DFT results

Formula; Space group; Theory; Result
C₇H₁₆N₂O₉; P2₁2₁2; r2SCAN+SOC; "valence spin splitting 0.00 meV; conduction spin splitting 0.00 meV"
IrSi3P3; P21; r²SCAN; formation energy -0.50 eV/atom
Ti₅CoNi₄; P4/mmm; r²SCAN; "nearest neighbours (Ti–Ni) 2.51 Å; nearest neighbours (Ti–Co) 2.58 Å"
SrYAuS3; Cmcm; r2SCAN+SOC; r2SCAN gap with the coupling 1.96 eV
Mg₃MoH₆; R3̄; HSE; "computed least direct gap 1.92 eV; computed band gap with spin-orbit coupling 1.77 eV"
C₂₀H₁₈Cr; P2₁/c; r2SCAN+rVV10; formation energy 0.01 eV/atom
FeNi₁₂As₃; P4/mmm; r²SCAN; volume 11.2 Å³/atom
YPdGe; Imm2; r²SCAN; "electrons per atom (filled shells, Y 4d) 2.0; band centre from the Fermi level (filled shells, Y 4d) -2.60 eV; electrons per atom (filled shells, Pd 4d) 9.2; band centre from the Fermi level (filled shells, Pd 4d) -3.51 eV; electrons per atom (filled shells, Ge 4s) 1.4; band centre from the Fermi level (filled shells, Ge 4s) -8.90 eV"
BaAuSn₂; C2/c; r²SCAN; volume 29.4 Å³/atom
TaW; P4/nmm; r²SCAN; "shear modulus 103 GPa; Young's modulus 271 GPa; Poisson ratio 0.32; density 18 g/cm³; hydrostatic bulk modulus 254 GPa; universal anisotropy index 0.03"
Ti₄Ir₃Cu; Fmmm; r²SCAN; "nearest neighbours (Ti–Ir) 2.66 Å; nearest neighbours (Ti–Cu) 2.68 Å"
Ni6IrPd; P4/mmm; r²SCAN; "sizes of spin moments (with spin-orbit coupling, Ni) 0.92 μB; sizes of spin moments (with spin-orbit coupling, Ir) 0.86 μB; sizes of spin moments (with spin-orbit coupling, Pd) 0.24 μB; net spin moment (with spin-orbit coupling) 6.22 μB per formula unit"